Q: What does r2SCAN give for Li8B2O7 [P2]?
A: The density is 1.98 g/cm³, the energy above competing phases is 170 meV/atom and the cohesive energy is 4.81 eV/atom.

Q: What does r2SCAN give for Bi2MnMgBa [P4/nmm]?
A: The density is 6.73 g/cm³, the energy above competing phases is 18 meV/atom and the cohesive energy is 2.96 eV/atom.